Relaxed structures from a DFT study of the reaction O-H* + Sn(iPr)(NMe2)3 → O-Sn(iPr)(NMe2)2* + HNMe2 (first ligand exchange) on amorphous InGaZnO4 with 6.9 OH per nm²

They can include metastable forms, forms that only their symmetry keeps from distorting, and reference structures, such as a clean host or a free molecule. Many lattices were held, and may come from another functional. Learned potentials proposed many of the starting structures, and made any amorphous part.

A slab (9 C, 12 Ga, 39 H, 12 In, 3 N, 55 O, 1 Sn and 12 Zn atoms), relaxed in r2SCAN+rVV10 with the first 49 atoms held:
143
Lattice="10.829 0 0 0.3179 10.7511 0 0 0 30" pbc="T T F"
H 6.159 1.301 6.038
H 9.985 6.903 6
O 6.706 1.677 6.732
H 1.831 8.44 6.737
O 10.09 6.826 6.95
O 8.868 9.608 7.05
H 6.772 5.285 7.134
O 2.513 8.651 7.381
H 3.297 10.146 7.561
Zn 3.717 7.121 7.902
Zn 6.086 3.032 8.03
O 6.423 4.947 7.963
O 2.601 5.678 8.016
In 7.698 0.346 8.124
Zn 0.766 6.134 8.088
Ga 9.493 8.29 8.071
O 3.888 10.652 8.162
O 5.386 7.717 8.442
O 4.489 2.702 9.114
O 0.259 7.92 9.051
O 1.716 3.176 9.243
Zn 1.709 9.127 9.236
Ga 4.83 9.322 9.173
O 7.258 2.042 9.269
In 2.622 1.39 9.402
H 9.552 5.044 9.396
O 10.501 5.272 9.447
O 6.345 10.305 9.376
O 8.415 7.617 9.45
In 3.377 4.463 9.578
In 6.727 6.307 9.645
O 9.246 10.389 9.787
O 0.994 0.127 9.881
O 3.435 8.629 10.243
In 5.629 1.426 10.6
O 8.09 4.944 10.619
O 4.987 5.459 10.582
Ga 10.218 0.599 10.681
O 9.913 2.411 10.734
Zn 8.079 2.971 10.749
In 10.23 7.105 10.838
In 7.68 9.351 10.783
In 0.573 3.853 10.89
O 3.678 0.929 11.12
O 2.184 5.177 11.183
Zn 4.381 7.154 11.381
O 6.287 7.765 11.385
O 6.467 2.804 11.964
Zn 2.419 8.977 11.968
O 0.56 8.511 11.886
O 6.579 0.068 11.976
O 1.532 2.366 12.142
O 10.402 5.536 12.221
Zn 5.671 4.57 12.286
O 9.965 0.359 12.54
Ga 8.676 4.965 12.452
O 8.764 8.313 12.484
Ga 2.896 1.192 12.87
O 3.313 7.322 12.914
Ga 7.099 7.535 13.071
Ga 10.283 9.35 13.103
O 7.175 5.708 13.232
O 8.909 3.313 13.269
In 2.306 5.427 13.279
O 3.042 10.103 13.333
In 10.761 2.205 13.507
In 6.58 1.273 13.595
O 4.241 4.566 13.615
O 4.466 1.612 13.883
O 6.023 8.421 14.248
Zn 4.111 8.624 14.163
O 1.649 1.345 14.485
O 0.993 4.072 14.553
Ga 4.715 3.218 14.756
O 1.368 6.592 14.861
O 10.825 9.61 14.859
O 6.595 2.951 14.992
O 7.802 10.745 15.012
Ga 8.392 3.388 15.102
Zn 1.926 10.303 15.216
H 1.895 7.287 15.313
O 9.727 2.128 15.497
O 9.123 4.997 15.618
Ga 6.965 9.222 15.637
Zn 9.257 0.307 15.736
H 4.372 6.113 15.746
Ga 0.248 5.351 15.782
O 2.95 8.703 15.771
O 8.321 7.995 15.866
H 5.963 5.387 16.004
In 1.657 2.581 16.135
O 3.703 3.214 16.311
Zn 10.321 8.468 16.337
C 5.171 5.97 16.489
H 3.51 8.858 16.546
Ga 8.607 6.398 16.727
H 5.568 6.956 16.754
H 3.969 4.017 16.935
O 10.441 6.706 17.026
O 5.729 9.463 16.963
O 1.518 0.685 17.059
H 7.366 1.261 17.116
O 0.933 4.234 17.232
H 5.621 10.397 17.172
O 10.068 10.134 17.411
H 0.71 0.459 17.546
H 5.768 1.818 17.58
H 2.756 6.235 17.623
N 4.634 5.262 17.653
C 6.812 1.775 17.912
H 9.359 2.563 18.007
H 0.342 4.164 17.989
N 7.335 3.12 18.108
O 7.491 6.033 18.104
H 9.392 10.081 18.095
C 3.616 6.107 18.292
H 4.007 7.107 18.53
C 8.666 3.067 18.699
H 6.87 1.147 18.818
H 3.526 1.983 18.778
H 9.036 4.081 18.886
H 2.754 3.553 18.995
Sn 5.986 4.406 19.03
H 7.828 6.151 19.021
H 3.251 5.649 19.215
C 3.286 2.754 19.516
H 8.7 2.511 19.654
H 5.945 7.362 19.9
H 2.583 2.299 20.229
C 4.531 3.243 20.247
H 5.364 1.239 20.336
N 6.884 5.591 20.544
C 6.128 6.807 20.825
C 5.181 2.085 21.003
H 4.232 4.008 20.981
H 5.157 6.622 21.318
H 6.13 2.347 21.478
H 6.707 7.457 21.497
H 7.802 4.004 21.579
H 4.51 1.724 21.794
C 7.206 4.9 21.781
H 6.32 4.598 22.366
H 7.807 5.558 22.426

A slab (9 C, 12 Ga, 39 H, 12 In, 3 N, 55 O, 1 Sn and 12 Zn atoms), relaxed in r2SCAN+rVV10 with the first 49 atoms held:
143
Lattice="10.829 0 0 0.3179 10.7511 0 0 0 30" pbc="T T F"
H 6.159 1.301 6.038
H 9.985 6.903 6
O 6.706 1.677 6.732
H 1.831 8.44 6.737
O 10.09 6.826 6.95
O 8.868 9.608 7.05
H 6.772 5.285 7.134
O 2.513 8.651 7.381
H 3.297 10.146 7.561
Zn 3.717 7.121 7.902
Zn 6.086 3.032 8.03
O 6.423 4.947 7.963
O 2.601 5.678 8.016
In 7.698 0.346 8.124
Zn 0.766 6.134 8.088
Ga 9.493 8.29 8.071
O 3.888 10.652 8.162
O 5.386 7.717 8.442
O 4.489 2.702 9.114
O 0.259 7.92 9.051
O 1.716 3.176 9.243
Zn 1.709 9.127 9.236
Ga 4.83 9.322 9.173
O 7.258 2.042 9.269
In 2.622 1.39 9.402
H 9.552 5.044 9.396
O 10.501 5.272 9.447
O 6.345 10.305 9.376
O 8.415 7.617 9.45
In 3.377 4.463 9.578
In 6.727 6.307 9.645
O 9.246 10.389 9.787
O 0.994 0.127 9.881
O 3.435 8.629 10.243
In 5.629 1.426 10.6
O 8.09 4.944 10.619
O 4.987 5.459 10.582
Ga 10.218 0.599 10.681
O 9.913 2.411 10.734
Zn 8.079 2.971 10.749
In 10.23 7.105 10.838
In 7.68 9.351 10.783
In 0.573 3.853 10.89
O 3.678 0.929 11.12
O 2.184 5.177 11.183
Zn 4.381 7.154 11.381
O 6.287 7.765 11.385
O 6.467 2.804 11.964
Zn 2.419 8.977 11.968
O 0.566 8.508 11.882
O 6.609 0.083 11.974
O 1.522 2.365 12.14
O 10.379 5.509 12.217
Zn 5.674 4.575 12.29
O 9.964 0.366 12.541
Ga 8.664 4.91 12.499
O 8.777 8.314 12.477
Ga 2.899 1.194 12.862
O 3.344 7.325 12.928
Ga 7.117 7.534 13.061
Ga 10.291 9.357 13.095
O 7.164 5.711 13.23
In 2.318 5.422 13.265
O 3.05 10.1 13.328
O 8.87 3.291 13.402
In 10.745 2.234 13.512
In 6.672 1.325 13.572
O 4.226 4.526 13.603
O 4.501 1.554 13.842
Zn 4.166 8.656 14.134
O 6.079 8.461 14.249
O 1.654 1.35 14.468
O 1.015 4.079 14.549
Ga 4.698 3.154 14.714
O 1.36 6.626 14.789
O 10.871 9.628 14.839
O 7.568 0.044 14.999
O 6.573 2.979 14.968
H 1.908 7.306 15.24
Zn 1.967 10.308 15.188
Ga 8.381 3.378 15.349
O 9.826 2.147 15.571
O 9.171 5.045 15.635
H 5.987 5.643 15.631
H 4.334 6.241 15.561
Ga 7.07 9.258 15.609
Zn 9.347 0.317 15.727
O 2.985 8.701 15.746
Ga 0.286 5.378 15.755
O 8.42 8.037 15.858
In 1.606 2.563 16.13
C 5.191 6.101 16.231
O 3.701 3.09 16.286
Zn 10.431 8.488 16.326
H 5.518 7.091 16.575
H 3.484 8.813 16.565
H 4.018 3.918 16.802
Ga 8.715 6.463 16.765
O 10.563 6.742 17.025
O 5.933 9.485 17.033
O 1.542 0.665 17.06
H 5.624 10.395 17.096
H 7.483 1.101 17.243
H 5.959 1.988 17.244
O 1.044 4.291 17.192
N 4.8 5.237 17.356
O 10.135 10.143 17.422
H 0.735 0.411 17.536
H 2.904 6.131 17.487
N 7.671 3.194 17.573
C 6.938 1.921 17.725
H 9.583 2.379 17.96
H 0.654 4.397 18.063
C 3.755 5.915 18.143
H 9.442 10.03 18.08
O 7.759 6.201 18.256
C 8.901 3.121 18.391
H 9.395 4.095 18.395
Sn 6.483 4.751 18.479
H 4.112 6.849 18.592
H 6.809 1.654 18.785
H 3.393 5.263 18.943
H 6.266 8.227 18.853
H 4.146 9.073 19.312
H 8.689 2.834 19.431
H 4.03 3.308 19.811
N 5.903 8.026 19.782
C 4.898 9.027 20.103
H 5.322 10.041 20.225
H 5.299 2.228 20.383
H 7.786 7.371 20.397
C 5.845 4.334 20.513
C 4.826 3.199 20.553
H 5.352 5.289 20.736
C 6.997 8.043 20.739
H 7.433 9.049 20.883
H 4.397 8.764 21.041
H 7.498 3.168 21.319
H 4.351 3.156 21.541
C 6.987 4.119 21.496
H 7.731 4.919 21.456
H 6.64 7.705 21.719
H 6.592 4.082 22.519

A slab (9 C, 12 Ga, 39 H, 12 In, 3 N, 55 O, 1 Sn and 12 Zn atoms), relaxed in r2SCAN+rVV10 with the first 49 atoms held:
143
Lattice="10.829 0 0 0.3179 10.7511 0 0 0 30" pbc="T T F"
H 6.159 1.301 6.038
H 9.985 6.903 6
O 6.706 1.677 6.732
H 1.831 8.44 6.737
O 10.09 6.826 6.95
O 8.868 9.608 7.05
H 6.772 5.285 7.134
O 2.513 8.651 7.381
H 3.297 10.146 7.561
Zn 3.717 7.121 7.902
Zn 6.086 3.032 8.03
O 6.423 4.947 7.963
O 2.601 5.678 8.016
In 7.698 0.346 8.124
Zn 0.766 6.134 8.088
Ga 9.493 8.29 8.071
O 3.888 10.652 8.162
O 5.386 7.717 8.442
O 4.489 2.702 9.114
O 0.259 7.92 9.051
O 1.716 3.176 9.243
Zn 1.709 9.127 9.236
Ga 4.83 9.322 9.173
O 7.258 2.042 9.269
In 2.622 1.39 9.402
H 9.552 5.044 9.396
O 10.501 5.272 9.447
O 6.345 10.305 9.376
O 8.415 7.617 9.45
In 3.377 4.463 9.578
In 6.727 6.307 9.645
O 9.246 10.389 9.787
O 0.994 0.127 9.881
O 3.435 8.629 10.243
In 5.629 1.426 10.6
O 8.09 4.944 10.619
O 4.987 5.459 10.582
Ga 10.218 0.599 10.681
O 9.913 2.411 10.734
Zn 8.079 2.971 10.749
In 10.23 7.105 10.838
In 7.68 9.351 10.783
In 0.573 3.853 10.89
O 3.678 0.929 11.12
O 2.184 5.177 11.183
Zn 4.381 7.154 11.381
O 6.287 7.765 11.385
O 6.467 2.804 11.964
Zn 2.419 8.977 11.968
O 0.558 8.514 11.885
O 6.579 0.066 11.985
O 1.533 2.366 12.137
O 10.408 5.553 12.222
Zn 5.659 4.556 12.306
Ga 8.679 4.991 12.434
O 9.967 0.358 12.539
O 8.756 8.317 12.491
Ga 2.891 1.191 12.871
O 3.304 7.317 12.909
Ga 7.09 7.538 13.072
Ga 10.282 9.352 13.101
O 8.928 3.331 13.214
O 7.183 5.712 13.243
In 2.315 5.41 13.285
O 3.042 10.101 13.329
In 10.774 2.199 13.516
In 6.534 1.267 13.61
O 4.248 4.571 13.64
O 4.451 1.63 13.88
Zn 4.091 8.624 14.156
O 6.004 8.399 14.263
O 1.646 1.333 14.479
O 0.978 4.055 14.542
Ga 4.672 3.22 14.821
O 1.427 6.531 14.925
O 10.796 9.601 14.866
O 6.59 2.963 15.001
Ga 8.392 3.375 15.008
O 7.411 0.005 15.071
Zn 1.898 10.304 15.23
H 1.904 7.276 15.349
O 9.676 2.099 15.45
Zn 9.208 0.297 15.741
O 9.1 4.943 15.669
Ga 6.924 9.212 15.655
Ga 0.253 5.304 15.803
H 4.201 6.262 15.834
O 2.938 8.709 15.775
O 8.292 7.999 15.916
In 1.788 2.577 16.126
H 5.786 5.514 16.088
O 3.728 3.25 16.367
Zn 10.303 8.465 16.351
H 3.509 8.891 16.537
C 5.001 6.106 16.564
Ga 8.597 6.381 16.717
H 5.399 7.07 16.878
O 1.521 0.676 17.049
O 10.428 6.69 17.008
O 5.683 9.36 16.997
H 7.203 3.427 17.248
O 0.901 4.17 17.245
H 4.01 4.503 17.284
H 5.623 10.262 17.329
O 10.043 10.132 17.417
H 0.711 0.482 17.543
H 2.605 6.433 17.641
H 7.051 0.974 17.657
H 5.465 1.763 17.71
N 4.441 5.382 17.728
H 0.247 4.01 17.934
O 7.476 5.978 18.11
H 9.386 10.076 18.118
C 6.431 1.688 18.221
H 9.154 2.283 18.309
C 7.133 3.036 18.269
C 3.386 6.198 18.37
H 7.244 6.754 18.644
H 3.824 7.13 18.738
H 2.869 3.321 18.759
C 8.521 2.968 18.891
H 9.003 3.951 18.905
H 6.266 1.278 19.223
Sn 5.835 4.524 19.183
H 2.948 5.642 19.199
H 3.525 1.805 19.394
C 3.242 2.838 19.664
H 8.489 2.595 19.921
N 4.314 3.609 20.259
H 2.398 2.764 20.369
H 8.376 5.652 20.467
N 6.293 5.982 20.561
H 4.283 6.343 21.086
C 7.608 5.941 21.188
H 5.089 1.94 21.359
C 4.777 2.993 21.487
C 5.28 6.379 21.524
H 7.87 6.937 21.576
H 5.629 3.543 21.905
H 5.475 7.409 21.854
H 7.654 5.244 22.043
H 3.983 2.997 22.25
H 5.267 5.744 22.426

A slab (9 C, 12 Ga, 39 H, 12 In, 3 N, 55 O, 1 Sn and 12 Zn atoms), relaxed in r2SCAN+rVV10 with the first 49 atoms held:
143
Lattice="10.829 0 0 0.3179 10.7511 0 0 0 30" pbc="T T F"
H 6.159 1.301 6.038
H 9.985 6.903 6
O 6.706 1.677 6.732
H 1.831 8.44 6.737
O 10.09 6.826 6.95
O 8.868 9.608 7.05
H 6.772 5.285 7.134
O 2.513 8.651 7.381
H 3.297 10.146 7.561
Zn 3.717 7.121 7.902
Zn 6.086 3.032 8.03
O 6.423 4.947 7.963
O 2.601 5.678 8.016
In 7.698 0.346 8.124
Zn 0.766 6.134 8.088
Ga 9.493 8.29 8.071
O 3.888 10.652 8.162
O 5.386 7.717 8.442
O 4.489 2.702 9.114
O 0.259 7.92 9.051
O 1.716 3.176 9.243
Zn 1.709 9.127 9.236
Ga 4.83 9.322 9.173
O 7.258 2.042 9.269
In 2.622 1.39 9.402
H 9.552 5.044 9.396
O 10.501 5.272 9.447
O 6.345 10.305 9.376
O 8.415 7.617 9.45
In 3.377 4.463 9.578
In 6.727 6.307 9.645
O 9.246 10.389 9.787
O 0.994 0.127 9.881
O 3.435 8.629 10.243
In 5.629 1.426 10.6
O 8.09 4.944 10.619
O 4.987 5.459 10.582
Ga 10.218 0.599 10.681
O 9.913 2.411 10.734
Zn 8.079 2.971 10.749
In 10.23 7.105 10.838
In 7.68 9.351 10.783
In 0.573 3.853 10.89
O 3.678 0.929 11.12
O 2.184 5.177 11.183
Zn 4.381 7.154 11.381
O 6.287 7.765 11.385
O 6.467 2.804 11.964
Zn 2.419 8.977 11.968
O 0.564 8.509 11.882
O 6.576 0.064 11.987
O 1.533 2.363 12.13
O 10.403 5.548 12.223
Zn 5.657 4.557 12.307
Ga 8.673 4.988 12.438
O 9.967 0.36 12.534
O 8.761 8.325 12.454
Ga 2.894 1.198 12.866
O 3.308 7.317 12.918
Ga 7.11 7.548 13.098
Ga 10.277 9.35 13.084
O 8.925 3.318 13.206
O 7.175 5.715 13.242
In 2.306 5.411 13.279
O 3.032 10.106 13.332
In 10.775 2.197 13.509
In 6.524 1.267 13.606
O 4.237 4.558 13.633
O 4.447 1.624 13.884
Zn 4.087 8.639 14.149
O 5.991 8.447 14.268
O 1.656 1.354 14.477
O 0.991 4.054 14.539
Ga 4.664 3.217 14.826
O 10.811 9.627 14.838
O 1.354 6.561 14.878
O 6.582 2.956 15
Ga 8.384 3.339 14.998
O 7.414 0.037 15.089
Zn 1.877 10.327 15.201
H 1.855 7.293 15.299
O 9.688 2.089 15.449
O 8.412 7.882 15.434
O 9.114 4.896 15.642
Ga 7.079 9.162 15.59
Zn 9.224 0.298 15.766
Ga 0.24 5.291 15.789
H 3.885 6.212 15.775
O 2.884 8.713 15.753
H 5.546 5.626 15.97
In 1.792 2.584 16.131
Zn 10.349 8.404 16.235
O 3.729 3.249 16.375
C 4.737 6.17 16.46
Ga 8.563 6.405 16.529
H 3.293 8.813 16.62
H 5.073 7.18 16.689
O 1.492 0.673 17.037
O 10.373 6.672 16.986
H 7.274 3.753 17.216
O 0.927 4.195 17.237
H 3.937 4.552 17.323
O 6.357 9.011 17.28
O 9.945 10.001 17.373
H 0.711 0.488 17.576
N 4.316 5.476 17.694
H 2.415 6.419 17.699
H 6.195 9.861 17.703
H 7.307 1.318 17.799
H 5.669 1.991 17.809
O 7.258 6.363 17.81
H 6.918 7.28 17.89
H 0.305 4.081 17.963
H 9.264 9.892 18.044
C 6.64 2.027 18.313
H 9.307 2.793 18.325
C 7.246 3.423 18.26
C 3.252 6.24 18.38
H 3.23 3.182 18.721
H 3.66 7.198 18.718
H 9.075 4.493 18.805
C 8.644 3.487 18.864
Sn 5.88 4.867 19.136
H 2.899 5.676 19.243
H 6.51 1.685 19.346
H 3.889 1.871 19.7
C 3.52 2.913 19.738
H 8.642 3.188 19.917
H 8.251 6.649 20.073
N 4.486 3.841 20.282
H 7.282 8.115 20.292
H 2.607 2.902 20.358
N 6.23 6.281 20.537
C 7.43 7.079 20.647
H 4.879 7.8 21.147
H 4.283 6.129 21.303
C 5.166 6.763 21.393
H 5.347 2.403 21.608
C 4.92 3.424 21.599
H 7.745 7.141 21.7
H 5.674 4.109 21.998
H 4.073 3.416 22.304
H 5.48 6.758 22.449

A slab (9 C, 12 Ga, 39 H, 12 In, 3 N, 55 O, 1 Sn and 12 Zn atoms), relaxed in r2SCAN+rVV10 with the first 49 atoms held:
143
Lattice="10.829 0 0 0.3179 10.7511 0 0 0 30" pbc="T T F"
H 6.159 1.301 6.038
H 9.985 6.903 6
O 6.706 1.677 6.732
H 1.831 8.44 6.737
O 10.09 6.826 6.95
O 8.868 9.608 7.05
H 6.772 5.285 7.134
O 2.513 8.651 7.381
H 3.297 10.146 7.561
Zn 3.717 7.121 7.902
Zn 6.086 3.032 8.03
O 6.423 4.947 7.963
O 2.601 5.678 8.016
In 7.698 0.346 8.124
Zn 0.766 6.134 8.088
Ga 9.493 8.29 8.071
O 3.888 10.652 8.162
O 5.386 7.717 8.442
O 4.489 2.702 9.114
O 0.259 7.92 9.051
O 1.716 3.176 9.243
Zn 1.709 9.127 9.236
Ga 4.83 9.322 9.173
O 7.258 2.042 9.269
In 2.622 1.39 9.402
H 9.552 5.044 9.396
O 10.501 5.272 9.447
O 6.345 10.305 9.376
O 8.415 7.617 9.45
In 3.377 4.463 9.578
In 6.727 6.307 9.645
O 9.246 10.389 9.787
O 0.994 0.127 9.881
O 3.435 8.629 10.243
In 5.629 1.426 10.6
O 8.09 4.944 10.619
O 4.987 5.459 10.582
Ga 10.218 0.599 10.681
O 9.913 2.411 10.734
Zn 8.079 2.971 10.749
In 10.23 7.105 10.838
In 7.68 9.351 10.783
In 0.573 3.853 10.89
O 3.678 0.929 11.12
O 2.184 5.177 11.183
Zn 4.381 7.154 11.381
O 6.287 7.765 11.385
O 6.467 2.804 11.964
Zn 2.419 8.977 11.968
O 0.556 8.515 11.887
O 6.581 0.069 11.984
O 1.533 2.36 12.134
O 10.408 5.546 12.221
Zn 5.668 4.565 12.288
Ga 8.679 4.988 12.438
O 9.956 0.353 12.536
O 8.756 8.314 12.49
Ga 2.891 1.189 12.872
O 3.306 7.32 12.908
Ga 7.089 7.538 13.075
Ga 10.278 9.346 13.107
O 8.918 3.318 13.211
O 7.175 5.71 13.228
In 2.303 5.425 13.279
O 3.043 10.103 13.33
In 10.76 2.185 13.491
In 6.543 1.258 13.615
O 4.244 4.58 13.624
O 4.45 1.632 13.894
Zn 4.091 8.616 14.17
O 6.006 8.414 14.252
O 1.638 1.332 14.48
O 0.982 4.061 14.542
Ga 4.704 3.237 14.775
O 1.357 6.583 14.851
O 10.782 9.617 14.87
O 6.595 2.964 15.01
Ga 8.403 3.397 15.014
O 7.407 0.006 15.084
Zn 1.893 10.296 15.226
H 1.873 7.284 15.308
O 9.696 2.118 15.458
O 9.102 5.002 15.58
Ga 6.91 9.206 15.671
Zn 9.196 0.316 15.76
Ga 0.225 5.346 15.762
H 4.23 6.162 15.819
O 2.91 8.691 15.761
O 8.281 8.002 15.929
In 1.637 2.57 16.128
H 5.794 5.388 16.118
O 3.672 3.229 16.318
Zn 10.281 8.476 16.355
H 3.48 8.844 16.531
C 5.004 5.991 16.58
Ga 8.591 6.379 16.738
H 5.428 6.962 16.861
H 3.867 4.052 16.957
O 10.426 6.703 17.006
O 5.612 9.365 16.951
O 1.487 0.677 17.051
O 0.863 4.208 17.206
H 5.583 10.253 17.324
H 7.258 3.29 17.362
O 10.041 10.147 17.425
H 0.685 0.458 17.551
H 5.431 1.642 17.61
H 2.506 6.21 17.596
H 7.007 0.84 17.723
N 4.407 5.293 17.723
H 0.327 4.181 18.004
O 7.498 5.817 18.051
H 9.394 10.087 18.134
C 6.337 1.558 18.22
C 3.345 6.134 18.298
C 7.039 2.899 18.361
H 3.703 7.151 18.503
H 9.041 2.125 18.643
H 2.678 3.594 18.865
H 7.651 6.108 18.978
Sn 5.7 4.432 19.137
H 6.059 1.139 19.193
H 3.217 1.94 19.223
C 8.336 2.798 19.155
H 2.973 5.704 19.23
H 8.82 3.773 19.267
H 5.711 7.491 19.455
C 3.051 2.943 19.658
H 8.166 2.388 20.156
N 4.229 3.509 20.287
H 2.243 2.837 20.401
N 6.529 5.832 20.468
C 5.816 7.107 20.474
H 4.814 7.049 20.933
H 4.823 1.592 21.036
H 6.395 7.844 21.048
C 4.679 2.641 21.358
H 5.623 2.987 21.788
H 7.372 4.463 21.828
C 6.787 5.389 21.828
H 3.94 2.618 22.176
H 5.87 5.22 22.417
H 7.377 6.152 22.355

A slab (9 C, 12 Ga, 39 H, 12 In, 3 N, 55 O, 1 Sn and 12 Zn atoms), relaxed in r2SCAN+rVV10 with the first 49 atoms held:
143
Lattice="10.829 0 0 0.3179 10.7511 0 0 0 30" pbc="T T F"
H 6.159 1.301 6.038
H 9.985 6.903 6
O 6.706 1.677 6.732
H 1.832 8.44 6.737
O 10.09 6.826 6.95
O 8.868 9.608 7.05
H 6.772 5.285 7.134
O 2.513 8.651 7.381
H 3.297 10.146 7.561
Zn 3.717 7.121 7.902
Zn 6.086 3.032 8.03
O 6.423 4.947 7.963
O 2.601 5.678 8.016
In 7.698 0.346 8.124
Zn 0.766 6.134 8.088
Ga 9.493 8.29 8.071
O 3.888 10.652 8.162
O 5.386 7.717 8.442
O 4.489 2.702 9.114
O 0.259 7.92 9.051
O 1.716 3.176 9.243
Zn 1.709 9.127 9.236
Ga 4.83 9.322 9.173
O 7.258 2.042 9.269
In 2.622 1.39 9.402
H 9.552 5.044 9.396
O 10.501 5.272 9.447
O 8.415 7.617 9.45
O 6.345 10.305 9.376
In 3.377 4.463 9.578
In 6.727 6.307 9.645
O 9.246 10.39 9.787
O 0.994 0.127 9.881
O 3.435 8.628 10.243
In 5.629 1.426 10.6
O 8.09 4.944 10.619
O 4.987 5.459 10.582
Ga 10.218 0.599 10.681
O 9.913 2.411 10.734
Zn 8.079 2.971 10.749
In 10.23 7.105 10.838
In 7.68 9.351 10.783
In 0.573 3.853 10.89
O 3.678 0.929 11.12
O 2.184 5.177 11.183
Zn 4.381 7.154 11.381
O 6.286 7.765 11.385
O 6.467 2.804 11.964
Zn 2.419 8.978 11.968
O 0.557 8.52 11.875
O 6.567 0.058 11.991
O 1.526 2.363 12.131
O 10.406 5.552 12.218
Zn 5.661 4.555 12.323
Ga 8.678 4.993 12.432
O 9.958 0.357 12.535
O 8.751 8.318 12.494
Ga 2.885 1.194 12.865
O 3.311 7.323 12.908
Ga 7.085 7.541 13.075
Ga 10.281 9.349 13.095
O 8.929 3.337 13.217
In 2.325 5.415 13.278
O 7.187 5.714 13.25
O 3.049 10.106 13.318
In 10.763 2.194 13.512
In 6.518 1.248 13.621
O 4.287 4.631 13.712
O 4.436 1.655 13.876
Zn 4.097 8.632 14.148
O 6.003 8.363 14.3
O 1.638 1.331 14.469
O 1.013 4.057 14.528
Ga 4.678 3.225 14.845
O 1.343 6.571 14.816
O 10.777 9.599 14.859
O 6.587 2.948 14.994
Ga 8.383 3.371 15.011
O 7.679 10.735 15.11
Zn 1.867 10.309 15.219
H 1.828 7.295 15.255
O 9.657 2.073 15.434
Zn 9.174 0.277 15.744
O 9.125 4.895 15.711
Ga 6.917 9.164 15.709
Ga 0.233 5.309 15.76
O 2.938 8.745 15.754
H 6.023 5.66 16.04
O 8.288 7.981 16.014
In 1.804 2.577 16.108
H 3.947 6.171 16.246
Zn 10.272 8.434 16.327
O 3.745 3.233 16.402
H 3.49 8.958 16.52
O 6.582 5.741 16.824
Ga 8.522 6.309 16.779
O 1.529 0.675 17.044
O 10.45 6.672 16.953
O 5.702 9.353 17.081
O 0.783 4.081 17.234
H 6.639 2.33 17.259
C 3.652 6.369 17.279
H 2.568 6.511 17.302
H 5.538 10.288 17.254
O 10.04 10.118 17.415
H 0.71 0.487 17.526
H 3.915 4.36 17.509
H 10.793 3.746 17.618
H 4.138 7.286 17.611
H 8.196 2.959 17.794
C 7.29 2.442 18.131
N 4.022 5.22 18.138
H 9.35 10.028 18.08
H 7.598 1.436 18.449
N 8.21 6.131 18.75
Sn 6.151 5.237 18.809
H 7.488 8.126 18.779
H 4.588 2.353 18.886
H 2.077 4.916 18.87
H 9.206 4.3 19.116
H 9.224 7.936 19.155
C 6.579 3.151 19.278
C 3.077 5.103 19.269
H 10.222 5.748 19.262
C 8.225 7.501 19.294
H 4.843 8.019 19.447
C 9.225 5.338 19.457
C 5.328 2.383 19.693
H 5.595 1.343 19.924
H 3.371 4.28 19.919
H 3.084 6.022 19.854
H 7.259 3.226 20.136
H 7.995 7.499 20.365
H 9.037 5.343 20.539
N 5.601 6.327 20.457
C 5.105 7.683 20.453
H 4.856 2.802 20.587
H 5.849 8.401 20.843
H 4.207 7.78 21.088
H 6.479 4.898 21.727
C 6.104 5.927 21.748
H 6.924 6.572 22.117
H 5.307 5.964 22.509
